r2SCAN+rVV10 run on Li2ThCl8 (space group C2/m) finished: in-plane electron effective mass = 2.0 m_e, n-type DOS effective mass = 9.0 m_e, electron effective density of states (Nc) at 300 K = 6.7e+20 cm⁻³, CB1–CB2 separation = 2.02 eV, effective hole mass = 3.0 m_e, intralayer hole effective mass = 2.6 m_e
hybrid DFT (HSE06) run on Ce3ON2 (space group No. 71) finished: computed VBM–CBM gap = 0.00 eV
DFT (r2SCAN) run on Sc3Ni8In (space group R3m) finished: Sc 3d contribution to N(EF) in states per eV per Sc atom = 0.53, Ni 3d contribution to N(EF) in states per eV per Ni atom = 0.74, In 5s contribution to N(EF) in states per eV per In atom = 0.061, In 5p contribution to N(EF) in states per eV per In atom = 0.56
DFT (r2SCAN) run on Pd6CuAs (palladium copper arsenide) (space group No. 139) finished: average interband contribution to Im(ε) in the 800–2500 nm range = 40
DFT (r2SCAN) run on BaPdO5As (space group No. 15) finished: maximum spin moment within an atomic sphere = 0.20 μ_B, avg. spin splitting (VBM − 1 eV to VBM) = 0.026 eV, average spin splitting in the lowest 1 eV of unoccupied states = 0.017 eV, ΔE (lowest non-altermagnetic order minus lowest altermagnetic order) = -0.2 meV per magnetic atom
DFT (r2SCAN) run on V4C2PS (space group No. 187) finished: saturation magnetic polarisation Js = 0.021 T, spin polarisation at the Fermi level = 3 %
DFT (r2SCAN) run on CaCrNiP2 (space group I-4m2) finished: average Bader volume per Ca atom = 13.6 Å³, average Bader volume per Cr atom = 10.8 Å³, average Bader volume per Ni atom = 12.7 Å³, average Bader volume per P atom = 22.3 Å³
DFT (r2SCAN) run on Rb3NiH5 (rubidium nickel hydride) (space group No. 127) finished: minimum Ni–H interatomic distance = 1.53 Å, minimum Rb–H interatomic distance = 2.79 Å